Computed values

HSE06 on r2SCAN geometries predicts that an In atom (neighbours O at 2.03, 2.07, 2.11, 2.32 and 2.49 Å; nearest metal Zn at 3.14 Å; 4.53 Å from the defect) at an O vacancy (charge +1; the missing O was bonded to 1 In and 2 Zn; nearest metals Zn at 1.7 Å, In at 1.9 Å, Zn at 2.3 Å, In at 3.3 Å and Zn at 3.3 Å) in InGaZnO4 (amorphous, quench rate = 270 K/ps) (remark: a learned potential made the glass; it may ionize in a larger cell; this form is never the stable one in HSE06) has a N_s↑ − N_s↓ in the atom's PAW sphere of 0.002 electrons, a p component of the local spin magnetization in the PAW sphere of 0.000 electrons and a l = 2 spin population in the atom's PAW augmentation sphere of 0.000 electrons.